Calculations on Ba₂RuSnO₆ (space group Fm3̄m) with r2SCAN+rVV10 yield a largest spin moment on one atom of 1.527 μB.
Calculations on an isolated sheet of 2H-TaS₂ (4 layers) with PBE+D3(BJ) yield a cleavage energy of 0.59 J/m2.
With revPBE, we obtain for a (112̄0) surface slab of TaN (about 7 Å thick) a density of states within about 0.2 eV of the Fermi level of 0.538 states/eV per atom.
Calculations on a (112̄0) slab of Ca₂NBr (space group R3̄m) (3.7 Å film) with PBE+D3 (remark: doubtful: it includes the strain energy of another functional's geometry) yield a surface energy of 0.75 J/m2.
Calculations on ordered Hf₀.₅Zr₀.₅NbN₂ (space group Pmm2) with r2SCAN meta-GGA yield a density of states within about 0.4 eV of the Fermi level of 0.362 states/eV per atom and an energy of mixing from HfNbN2 and ZrNbN2 in the P-6m2 structure of 0.241 meV/atom.
Calculations on a (100) slab of argutite (GeO₂) (4.4 Å film) with DFT-LDA yield an electron affinity of 6.43 eV.
With DFT (PBEsol), we obtain for CdSnO₃ (space group C2/m) a lattice constant a of 11.98 Å, a lattice constant b of 3.257 Å, a lattice constant c of 7.339 Å and a β of the conventional cell of 106.7 °.
Calculations on a neutral Ta vacancy in L12 TaCo3 (space group Pm-3m) (32-atom cell) with DFT (PBEsol) yield a mean outward shift of the defect site's first shell of neighbours of -0.102 Å and a largest shift of a host atom of 0.102 Å.
Calculations on v_{Nb}[0] in ilmenite NaNbO₃ (40-atom cell) with DFT (PBE) yield a net spin moment of the cell of 5 μB and a largest spin moment on one atom of 0.806 μB.
Calculations on Mg_{Cd} in zinc-blende CdS (1 in 16) with DFT (PBEsol) yield a calculated widest gap near the Fermi level of 1.132 eV and a calculated gap between filled and empty levels of 1.132 eV. Experimentally, undoped CdS (sphalerite, F-43m) has a band gap of 2.4 eV.
Calculations on a (112̄0) slab of AlB2-type ZrB₂ (4.7 Å film) with DFT-LDA yield a work function of 4.33 eV. As measured, ZrB2 (P6/mmm) has a work function of 3.67 eV (extrapolated to 0 K; increases linearly with temperature, thermionic emission).
With DFT-LDA, we obtain for a neutral B interstitial in Hf4CNS2 (space group P-3m1) (32-atom cell) a density of states within about 0.4 eV of the Fermi level of 0.252 states/eV per atom.
With vdW-DF-C09, we obtain for Cuᵢ[0] in Zr₃Ge₃N₈ (space group C2) (28-atom cell) a calculated widest gap near the Fermi level of 1.117 eV and a calculated gap between filled and empty levels of 0.000 eV.
Calculations on a (0001) slab of MnFe₂Ni₉ (space group P3̄m1) (12.1 Å film) with SevenNet-0 (machine-learned potential) yield a surface energy of 1.69 J/m2.
With DFT (PBE), we obtain for a (112̄0) surface slab of Li₃InGa (about 9 Å thick, with Hg for the outermost In) a density of states within about 0.2 eV of the Fermi level of 0.375 states/eV per atom.
Calculations on an isolated sheet of rhombohedral WS₂ (1 layer) with PBE+rVV10L yield an electron affinity of 3.88 eV.
Calculations on an isolated sheet of NbWSn₂S₈ (space group Cm) (1 layer) with PBE+D3(BJ) yield a cleavage energy of 0.44 J/m2.
Calculations on a (101) slab of CuAl2-type AgIn₂ (6.7 Å film) with DFT (PBE) yield a surface energy of 0.46 J/m2.
With RPBE, we obtain for a (0001) film of Ag (about 7 Å thick, with Cu for the outermost Ag) a density of states within about 0.2 eV of the Fermi level of 0.360 states/eV per atom.
Calculations on ordered Cs₀.₇₅K₀.₁₂₅Rb₀.₁₂₅Br₀.₅I₀.₅ (space group C2/m) with SevenNet-0+D3(BJ) (machine-learned potential) (remark: doubtful: it relaxed to a cell whose proportions differ from the given one's by over 8%) yield a bulk modulus of 16 GPa.
With PBE+D3(BJ), we obtain for a sheet of SnCuO2 (space group P4mm) (3 layers) a mean distance to the nearest neighbour of 2.028 Å, a height between the outermost atoms of 10.03 Å and a mean spacing of the layers of 4.242 Å.
With DFT (PBEsol), we obtain for Hf₄Zr₂C₅N (space group Cm) an energy of formation of -1.19 eV/atom.
With DFT (PBE), we obtain for CuCrAsBr (space group R3m) a lattice constant a of 3.709 Å, a lattice constant c of 20.87 Å, a density of 5.416 g/cm³, a mean distance to the nearest neighbour of 2.418 Å and a shortest distance between two atoms of 2.290 Å.
Calculations on ScInN2 (space group R-3m) (under +1.6% of biaxial strain in the (0001) plane ({111} on the underlying cubic axes)) with DFT (PBEsol) yield a calculated widest gap near the Fermi level of 1.901 eV and a calculated gap between filled and empty levels of 1.901 eV.
Calculations on a (101̄0) slab of ordered Zr₀.₅Hf₀.₅C (space group R3̄m) (4.7 Å film) with r2SCAN meta-GGA yield a mean distance to the nearest neighbour of 2.148 Å, a distance between the film's outermost nuclei of 3.564 Å and a shortest distance between two atoms of 2.128 Å.
With PET-OMat-S+D3(BJ) (machine-learned potential), we obtain for In substituting for Sn (site 2 of 2) in Sn2GeSiO8 (space group Pmmm) (1 in 8) a substitution energy of 1.72 eV.
Calculations on a (010) slab of TiVO₄ (space group Cmmm) (9.8 Å film) with BLYP yield a density of states within about 0.2 eV of the Fermi level of 0.329 states/eV per atom, a spin polarisation near the Fermi level of 99.90 % and a largest spin moment on one atom of 1.338 μB.
Calculations on a (100) slab of GeSiN₂O (space group P2₁) (9.6 Å film) with DFT (PBEsol) yield a surface energy of 1.72 J/m2.
With r2SCAN meta-GGA, we obtain for Bi substituting for Ge (site 3 of 3) in Ge3Si7 (space group P1) (1 in 9) a lattice constant a of 3.915 Å, a lattice constant b of 5.540 Å, a lattice constant c of 10.36 Å, a mean distance from the doped site to its 4 nearest neighbours of 2.662 Å and a change in volume per atom of 2.045 %.
With DFT (PBEsol), we obtain for Sn3Ge3Se3TeS2 (space group Amm2) (remark: doubtful: the gap is so narrow that the bands may be crossed or inverted) a calculated band gap of 0.07 eV.
Calculations on NaLiNb2O6 (space group R3) with HSE06 hybrid DFT yield a calculated band gap of 4.59 eV.
Calculations on B_{Si} in sinoite (Si₂N₂O) (1 in 12) with PW91 (remark: doubtful: it includes the strain energy of another functional's geometry) yield a substitution energy of 2.46 eV.